{"compound": "La2Hf2O7", "space_group": "P21", "system": "(001) surface, against: InP", "method": "HSE06, as a correction to r2SCAN", "HSE06 ionization potential [eV]": 6.69, "EA (HSE06) [eV]": 0.81}
{"compound": "SrCoAl2", "space_group": "#63", "method": "r2SCAN", "elastic shear modulus [GPa]": 39, "elastic modulus (E) [GPa]": 94}
{"compound": "AcCo2Si2", "space_group": "#14", "method": "r2SCAN", "mean atomic volume [A^3/atom]": 17.4}
{"compound": "Ag16PdTa15O47F", "space_group": "#1", "method": "r2SCANh", "mass per unit volume [g/cc]": 9.18, "energy relative to the most stable decomposition products [meV per atom]": 17}